First-principles data

[DFT-PBEsol] GaAl3In2As4P2 in #8, at a pressure of 3 GPa: volume = 23 Å³ per atom
[optPBE-vdW] Pb2CdS3 in #71 (remark: doubtful: it includes the strain energy of another functional's geometry): formation energy = -0.7 eV per atom
[DFT-PBEsol] CsScCdBr6 in P312, on the lattice of CsScCdCl6: lowest optical phonon at the zone centre (negative if imaginary) = 16.93 cm⁻¹, mean electronic relative permittivity = 3.644, long-wavelength refractive index (mean over directions) = 1.909, birefringence (extraordinary less ordinary index) = -0.142
[DFT-HSE06] KHSe in #40: calculated smallest direct gap = 3.721 eV
[DFT-r2SCAN] Ga5FeHf in #123, under uniaxial strain of -3.6% in the [100] direction, other dimensions fixed: lowest optical phonon at the zone centre (negative if imaginary) = 99.51 cm⁻¹
[DFT-HSE06] ordered Rb0.5K1.5NaAs in #156, under uniaxial strain of -1% in the [11-20] direction: calculated band gap = 0.7 eV
[DFT-PBEsol] HgZn2CdSSe3 in Cm, -1.5% biaxial strain in the (001) plane: energy relative to the unstrained cell = 2.630 meV/atom, mean in-plane stress, positive in tension = -1.165 GPa
[DFT-HSE06] ordered ZrIn0.5Al0.5 in #119: density of states within about 0.2 eV of the Fermi level = 0.314 states/eV per atom, mean Fermi velocity = 4.053 10⁵ m/s